Relaxed structures from a DFT study of Ge on W's site at the 1/2⟨111⟩ edge dislocation in W (Im-3m)

They can include metastable forms and reference structures, such as a clean host or a free molecule. Learned potentials proposed many of the starting structures, and made any amorphous part.

The defect in the dipole's cell (GeW608), relaxed in PBEsol with the first 428 atoms held:
609
Lattice="39.8148 0 0 0.4843 31.2347 -2.5757 0 0 7.7272" pbc="T T T"
W 0.711 15.689 -1.291
W 3.355 15.82 -1.294
W 16.659 15.759 -1.286
W 6.01 15.929 -1.294
W 14.012 15.882 -1.284
W 8.679 15.984 -1.291
W 11.351 15.967 -1.287
W 0.592 20.234 -1.29
W 3.272 20.339 -1.292
W 16.762 20.297 -1.286
W 5.967 20.417 -1.292
W 11.377 20.444 -1.288
W 14.076 20.389 -1.286
W 8.672 20.455 -1.29
W 0.388 24.712 -1.285
W 3.152 24.807 -1.289
W 16.925 24.777 -1.291
W 5.909 24.88 -1.291
W 8.663 24.918 -1.29
W 11.415 24.911 -1.289
W 14.168 24.861 -1.289
W 37.164 28.962 -1.287
W 40.011 29.091 -1.287
W 3.028 29.21 -1.289
W 17.08 29.177 -1.29
W 5.849 29.31 -1.29
W 14.257 29.289 -1.29
W 8.653 29.368 -1.291
W 11.45 29.361 -1.29
W 5.374 9.097 -0.057
W 7.901 9.272 -0.063
W 0.574 0.068 -0.001
W 17.627 0.074 -0.002
W 3.426 0.197 -0.001
W 14.772 0.211 -0.003
W 6.273 0.311 -0.003
W 11.928 0.324 0
W 9.102 0.365 -0.002
W 26.237 4.12 -0.001
W 29.012 4.095 0
W 31.789 4.123 0.001
W 23.455 4.192 0
W 34.573 4.195 0
W 20.657 4.295 0.002
W 37.372 4.295 -0.003
W 0.37 4.408 -0.006
W 17.84 4.415 0.005
W 3.21 4.536 -0.01
W 14.991 4.553 0.006
W 6.105 4.687 -0.01
W 12.079 4.715 -0.001
W 9.093 4.819 0
W 23.569 8.638 -0.002
W 26.292 8.576 -0.002
W 29.019 8.553 -0.001
W 31.748 8.574 0.001
W 34.474 8.634 0.002
W 20.855 8.729 0.001
W 37.193 8.722 -0.002
W 18.154 8.838 0.008
W 39.901 8.827 -0.008
W 2.76 8.949 -0.023
W 15.489 8.968 0.026
W 10.375 9.293 0.041
W 37.052 13.234 0.002
W 21.007 13.252 -0.003
W 18.364 13.384 -0.001
W 39.701 13.363 0
W 2.523 13.502 -0.004
W 15.731 13.528 0.002
W 5.157 13.643 -0.005
W 7.801 13.742 -0.004
W 13.098 13.666 0.002
W 10.452 13.753 0
W 39.592 17.923 -0.003
W 2.43 18.047 -0.005
W 5.097 18.148 -0.005
W 15.82 18.071 0.002
W 7.779 18.21 -0.003
W 10.468 18.217 0
W 13.151 18.166 0.002
W 39.41 22.452 0.003
W 2.308 22.552 -0.002
W 5.031 22.632 -0.004
W 15.933 22.578 -0.001
W 7.758 22.681 -0.003
W 10.486 22.687 -0.001
W 13.212 22.651 0
W 39.164 26.873 0.003
W 2.158 26.983 0
W 16.072 27.02 -0.002
W 4.952 27.076 -0.002
W 7.733 27.134 -0.003
W 10.508 27.145 -0.002
W 13.285 27.104 -0.001
W 21.919 31.124 0
W 36.119 31.087 -0.002
W 38.972 31.217 -0.001
W 12.895 9.13 0.063
W 7.845 6.914 1.249
W 25.276 1.925 1.288
W 28.078 1.872 1.288
W 30.875 1.887 1.288
W 22.458 2.027 1.288
W 33.685 1.962 1.288
W 36.509 2.071 1.286
W 19.623 2.152 1.289
W 39.346 2.193 1.285
W 2.385 2.325 1.284
W 16.77 2.29 1.288
W 13.895 2.44 1.286
W 5.261 2.468 1.286
W 8.141 2.579 1.282
W 11.014 2.568 1.288
W 28.098 6.325 1.287
W 30.85 6.332 1.288
W 22.591 6.436 1.289
W 25.346 6.362 1.287
W 33.605 6.383 1.288
W 19.829 6.534 1.292
W 36.365 6.465 1.286
W 17.058 6.646 1.3
W 39.13 6.564 1.281
W 2.091 6.674 1.271
W 4.908 6.789 1.259
W 14.248 6.765 1.31
W 11.331 6.902 1.325
W 25.418 10.831 1.284
W 28.12 10.79 1.286
W 30.826 10.796 1.288
W 33.528 10.847 1.29
W 22.728 10.913 1.284
W 36.219 10.936 1.29
W 20.054 11.022 1.287
W 38.894 11.047 1.287
W 17.401 11.149 1.293
W 1.731 11.175 1.279
W 4.355 11.326 1.27
W 14.775 11.3 1.302
W 6.958 11.479 1.267
W 9.565 11.543 1.288
W 12.173 11.461 1.306
W 38.766 15.598 1.287
W 1.592 15.734 1.284
W 17.539 15.714 1.289
W 14.896 15.844 1.292
W 4.239 15.86 1.281
W 12.24 15.945 1.29
W 6.899 15.955 1.283
W 9.57 15.986 1.287
W 1.483 20.271 1.284
W 4.169 20.369 1.283
W 6.868 20.435 1.285
W 12.278 20.431 1.289
W 14.973 20.361 1.29
W 9.574 20.457 1.287
W 1.309 24.746 1.289
W 4.072 24.835 1.286
W 15.086 24.836 1.286
W 6.828 24.898 1.285
W 9.58 24.921 1.286
W 12.332 24.899 1.287
W 38.115 29.006 1.289
W 1.141 29.131 1.288
W 18.025 29.135 1.285
W 3.97 29.246 1.286
W 6.786 29.336 1.285
W 12.383 29.343 1.285
W 15.196 29.255 1.286
W 9.586 29.374 1.285
W 3.644 8.994 2.544
W 6.228 9.16 2.504
W 8.746 9.3 2.54
W 18.579 0.028 2.575
W 1.525 0.112 2.575
W 4.377 0.238 2.574
W 15.724 0.166 2.573
W 7.218 0.338 2.571
W 12.874 0.291 2.574
W 10.042 0.362 2.574
W 27.163 4.106 2.575
W 29.937 4.099 2.576
W 32.716 4.143 2.576
W 24.384 4.164 2.575
W 35.505 4.226 2.575
W 21.591 4.258 2.577
W 38.308 4.331 2.572
W 1.313 4.449 2.568
W 18.781 4.373 2.579
W 15.946 4.505 2.583
W 4.167 4.583 2.566
W 7.089 4.737 2.574
W 13.058 4.661 2.581
W 10.076 4.81 2.566
W 24.476 8.614 2.573
W 27.2 8.563 2.574
W 29.928 8.555 2.576
W 32.656 8.59 2.577
W 21.758 8.696 2.575
W 35.381 8.661 2.577
W 19.052 8.8 2.581
W 38.098 8.755 2.572
W 0.982 8.865 2.564
W 16.375 8.921 2.593
W 13.754 9.07 2.625
W 11.222 9.255 2.642
W 35.28 13.158 2.579
W 19.244 13.339 2.574
W 37.936 13.276 2.577
W 0.766 13.408 2.574
W 16.608 13.479 2.577
W 3.401 13.55 2.571
W 13.976 13.623 2.578
W 6.037 13.683 2.571
W 11.336 13.732 2.577
W 8.685 13.758 2.573
W 0.66 17.966 2.572
W 16.705 18.033 2.577
W 3.317 18.084 2.57
W 14.043 18.138 2.578
W 5.99 18.174 2.571
W 8.675 18.219 2.573
W 11.364 18.205 2.576
W 0.498 22.487 2.577
W 16.838 22.548 2.574
W 3.215 22.581 2.572
W 14.12 22.63 2.576
W 5.939 22.653 2.572
W 8.667 22.688 2.573
W 11.395 22.68 2.575
W 40.102 26.911 2.577
W 3.09 27.016 2.574
W 17.005 26.986 2.572
W 5.88 27.1 2.573
W 8.658 27.144 2.573
W 11.433 27.137 2.574
W 14.212 27.08 2.574
W 37.07 31.13 2.574
W 20.015 31.216 2.575
W 3.022 6.712 3.841
W 5.87 6.835 3.829
W 5.223 11.382 3.842
W 7.826 11.514 3.846
W 26.212 1.9 3.864
W 29.01 1.869 3.864
W 31.81 1.906 3.864
W 23.399 1.989 3.863
W 34.625 1.996 3.863
W 20.57 2.109 3.864
W 37.454 2.111 3.861
W 0.48 2.236 3.86
W 17.724 2.243 3.864
W 3.342 2.372 3.86
W 14.856 2.39 3.862
W 6.223 2.512 3.862
W 11.973 2.532 3.86
W 9.099 2.584 3.859
W 26.263 6.345 3.862
W 29.015 6.322 3.863
W 31.768 6.345 3.864
W 23.51 6.408 3.863
W 34.524 6.407 3.863
W 20.75 6.499 3.866
W 37.286 6.497 3.86
W 0.238 6.599 3.854
W 17.984 6.607 3.872
W 15.193 6.724 3.884
W 8.96 6.919 3.85
W 12.319 6.864 3.899
W 26.318 10.813 3.861
W 29.022 10.786 3.862
W 31.728 10.808 3.864
W 23.624 10.882 3.859
W 34.427 10.874 3.866
W 20.943 10.983 3.861
W 37.113 10.971 3.865
W 18.283 11.105 3.866
W 39.78 11.088 3.86
W 2.609 11.222 3.852
W 15.648 11.246 3.874
W 13.041 11.413 3.883
W 10.437 11.53 3.874
W 37.005 15.508 3.865
W 39.646 15.643 3.862
W 18.419 15.668 3.863
W 2.473 15.778 3.858
W 15.778 15.802 3.867
W 5.124 15.897 3.857
W 13.127 15.916 3.867
W 7.788 15.974 3.86
W 10.46 15.981 3.864
W 39.518 20.195 3.863
W 2.377 20.306 3.859
W 15.868 20.331 3.865
W 5.068 20.395 3.859
W 7.77 20.447 3.861
W 13.178 20.412 3.865
W 10.476 20.453 3.863
W 39.28 24.678 3.868
W 2.231 24.778 3.863
W 16.005 24.808 3.861
W 4.99 24.859 3.861
W 7.746 24.911 3.861
W 10.498 24.919 3.862
W 13.25 24.882 3.862
W 39.063 29.049 3.864
W 18.971 29.092 3.86
W 2.086 29.171 3.863
W 16.137 29.217 3.861
W 4.91 29.28 3.861
W 13.319 29.319 3.861
W 7.72 29.356 3.861
W 10.518 29.371 3.861
W 16.676 0.12 5.149
W 5.325 0.277 5.149
W 13.822 0.253 5.149
W 8.161 0.356 5.148
W 36.438 4.259 5.149
W 39.246 4.369 5.146
W 2.259 4.491 5.142
W 5.133 4.634 5.141
W 11.078 4.768 5.137
W 25.384 8.593 5.149
W 39.001 8.79 5.146
W 1.873 8.905 5.135
W 4.513 9.043 5.108
W 7.064 9.223 5.073
W 20.125 13.295 5.148
W 1.645 13.455 5.149
W 4.278 13.598 5.146
W 6.918 13.717 5.147
W 38.711 17.879 5.149
W 1.544 18.008 5.147
W 4.206 18.118 5.146
W 6.884 18.195 5.147
W 4.122 22.608 5.147
W 6.848 22.669 5.148
W 17.939 26.949 5.147
W 6.806 27.119 5.148
W 9.583 27.148 5.149
W 15.141 27.052 5.149
W 39.438 0.025 5.15
W 2.475 0.155 5.151
W 10.984 0.347 5.151
W 25.311 4.14 5.151
W 28.088 4.098 5.151
W 30.863 4.108 5.152
W 22.524 4.224 5.152
W 33.644 4.167 5.151
W 19.72 4.334 5.154
W 16.896 4.459 5.158
W 14.028 4.606 5.156
W 8.095 4.783 5.159
W 28.11 8.556 5.15
W 30.838 8.562 5.152
W 33.565 8.611 5.153
W 22.663 8.666 5.15
W 36.287 8.69 5.151
W 19.952 8.763 5.154
W 17.263 8.878 5.163
W 14.616 9.017 5.187
W 12.057 9.2 5.225
W 9.556 9.3 5.156
W 36.167 13.195 5.154
W 38.819 13.319 5.152
W 17.486 13.431 5.151
W 14.854 13.577 5.154
W 12.218 13.703 5.154
W 9.568 13.762 5.15
W 17.589 17.992 5.153
W 14.932 18.106 5.154
W 9.572 18.221 5.15
W 12.259 18.189 5.153
W 1.403 22.52 5.151
W 15.027 22.606 5.151
W 9.577 22.69 5.15
W 12.304 22.668 5.151
W 38.225 26.834 5.155
W 1.223 26.947 5.152
W 4.022 27.047 5.15
W 12.358 27.123 5.15
W 35.168 31.045 5.15
W 20.968 31.17 5.151
W 38.021 31.173 5.15
W 27.145 1.883 6.44
W 29.943 1.875 6.44
W 32.746 1.932 6.439
W 24.338 1.955 6.439
W 35.567 2.032 6.438
W 21.515 2.067 6.44
W 18.675 2.197 6.44
W 38.399 2.151 6.436
W 1.431 2.28 6.436
W 15.814 2.339 6.439
W 4.301 2.42 6.437
W 12.933 2.49 6.436
W 7.182 2.55 6.436
W 10.057 2.582 6.439
W 27.181 6.332 6.438
W 29.933 6.325 6.439
W 24.428 6.383 6.439
W 32.686 6.362 6.44
W 35.444 6.435 6.438
W 21.671 6.467 6.441
W 38.208 6.53 6.435
W 1.163 6.636 6.426
W 18.907 6.569 6.446
W 3.961 6.749 6.413
W 6.849 6.882 6.393
W 27.219 10.799 6.437
W 29.924 10.788 6.439
W 32.629 10.825 6.441
W 21.835 10.947 6.436
W 24.52 10.855 6.435
W 35.324 10.903 6.442
W 38.005 11.008 6.439
W 0.849 11.131 6.433
W 19.167 11.063 6.44
W 16.523 11.196 6.447
W 3.483 11.273 6.424
W 6.089 11.435 6.417
W 8.694 11.537 6.429
W 37.886 15.553 6.44
W 16.128 6.685 6.456
W 13.293 6.811 6.466
W 10.273 6.922 6.451
W 13.906 11.357 6.457
W 11.304 11.501 6.455
W 27.282 19.733 -1.306
W 29.882 19.711 -1.27
W 32.491 19.823 -1.262
W 24.682 19.878 -1.314
W 22.07 20.047 -1.302
W 35.101 19.98 -1.273
W 37.743 20.113 -1.283
W 19.426 20.182 -1.292
W 28.494 24.287 -1.311
W 25.33 24.416 -1.319
W 34.637 24.495 -1.262
W 22.478 24.556 -1.31
W 37.431 24.605 -1.276
W 19.692 24.676 -1.298
W 25.676 28.74 -1.289
W 28.547 28.652 -1.288
W 31.419 28.699 -1.287
W 34.3 28.827 -1.287
W 22.791 28.898 -1.29
W 19.925 29.045 -1.291
W 31.747 24.367 -1.243
W 26.521 22.02 -0.091
W 29.025 13.023 -0.001
W 23.663 13.135 -0.005
W 26.338 13.055 -0.003
W 31.713 13.05 0.002
W 34.389 13.127 0.003
W 26.376 17.536 -0.007
W 29.027 17.481 0.003
W 31.67 17.539 0.006
W 23.739 17.663 -0.008
W 34.311 17.654 0.005
W 21.108 17.811 -0.003
W 36.947 17.791 0.002
W 18.471 17.948 0.001
W 29.001 21.952 -0.003
W 23.972 22.219 -0.046
W 34.06 22.207 0.04
W 36.713 22.338 0.017
W 21.333 22.367 -0.021
W 18.643 22.482 -0.004
W 27.551 26.446 0.001
W 30.519 26.464 -0.006
W 24.59 26.624 -0.008
W 33.47 26.615 0.007
W 21.712 26.781 -0.009
W 36.34 26.752 0.009
W 18.879 26.91 -0.005
W 27.612 30.892 -0.001
W 30.435 30.887 0.001
W 24.777 30.985 -0.002
W 33.272 30.969 0
W 31.498 22.028 0.096
W 25.467 15.323 1.283
W 28.135 15.265 1.286
W 30.809 15.271 1.29
W 22.817 15.44 1.283
W 33.471 15.353 1.293
W 36.122 15.468 1.291
W 20.177 15.575 1.285
W 28.152 19.705 1.279
W 30.758 19.742 1.315
W 25.542 19.816 1.261
W 33.359 19.873 1.313
W 22.942 19.992 1.271
W 35.977 20.026 1.3
W 20.311 20.139 1.281
W 38.627 20.155 1.29
W 17.653 20.261 1.288
W 29.723 24.31 1.322
W 26.309 24.365 1.251
W 32.736 24.416 1.32
W 23.421 24.515 1.263
W 35.574 24.531 1.31
W 20.618 24.638 1.275
W 38.357 24.641 1.296
W 17.848 24.746 1.283
W 26.636 28.698 1.286
W 29.502 28.655 1.29
W 32.377 28.737 1.286
W 23.753 28.844 1.287
W 35.256 28.873 1.289
W 20.878 28.998 1.286
W 27.34 21.965 2.485
W 24.829 22.157 2.509
W 27.234 13.037 2.573
W 29.922 13.026 2.576
W 24.554 13.104 2.571
W 32.608 13.07 2.579
W 21.891 13.21 2.572
W 27.256 17.505 2.57
W 29.908 17.491 2.581
W 24.622 17.621 2.571
W 32.552 17.573 2.582
W 35.19 17.699 2.582
W 21.986 17.761 2.571
W 37.827 17.836 2.576
W 19.352 17.905 2.576
W 32.333 22.104 2.65
W 22.219 22.321 2.552
W 34.935 22.254 2.61
W 19.544 22.446 2.566
W 37.608 22.377 2.585
W 28.544 26.412 2.582
W 31.529 26.523 2.575
W 25.575 26.556 2.571
W 22.666 26.732 2.567
W 34.436 26.665 2.585
W 37.284 26.793 2.582
W 19.819 26.87 2.57
W 25.726 30.945 2.573
W 28.555 30.878 2.575
W 31.379 30.907 2.578
W 34.221 31.006 2.575
W 22.876 31.073 2.575
W 29.808 21.948 2.652
W 26.425 19.782 3.846
W 23.812 19.934 3.842
W 27.338 24.291 3.846
W 24.37 24.468 3.835
W 21.548 24.597 3.848
W 26.356 15.295 3.859
W 29.026 15.258 3.863
W 31.696 15.296 3.867
W 23.699 15.398 3.858
W 34.356 15.388 3.868
W 21.057 15.529 3.86
W 29.022 19.695 3.872
W 31.623 19.781 3.894
W 34.227 19.931 3.884
W 21.193 20.096 3.855
W 36.859 20.07 3.872
W 18.54 20.222 3.862
W 30.805 24.342 3.899
W 33.696 24.457 3.895
W 36.507 24.568 3.879
W 18.769 24.712 3.856
W 27.591 28.667 3.859
W 30.461 28.666 3.867
W 24.714 28.791 3.862
W 33.341 28.782 3.864
W 21.834 28.948 3.862
W 36.213 28.919 3.865
W 25.445 13.077 5.148
W 22.777 13.172 5.147
W 25.494 17.569 5.144
W 22.863 17.713 5.145
W 20.231 17.859 5.15
Ge 28.174 21.952 5.076
W 25.691 22.103 5.069
W 23.106 22.272 5.116
W 20.438 22.406 5.139
W 17.744 22.516 5.147
W 29.531 26.427 5.141
W 26.551 26.5 5.15
W 23.627 26.678 5.144
W 20.763 26.827 5.144
W 26.671 30.915 5.149
W 28.129 13.027 5.15
W 30.818 13.035 5.152
W 33.499 13.097 5.155
W 28.141 17.485 5.151
W 30.794 17.503 5.157
W 33.434 17.611 5.158
W 36.069 17.745 5.155
W 30.64 21.999 5.242
W 33.188 22.158 5.21
W 35.823 22.297 5.173
W 38.505 22.414 5.159
W 32.503 26.567 5.164
W 35.39 26.709 5.161
W 29.494 30.878 5.152
W 32.324 30.934 5.152
W 23.828 31.027 5.151
W 27.245 15.275 6.437
W 29.918 15.26 6.442
W 32.585 15.321 6.444
W 24.584 15.36 6.434
W 35.239 15.427 6.443
W 21.936 15.483 6.435
W 19.298 15.621 6.438
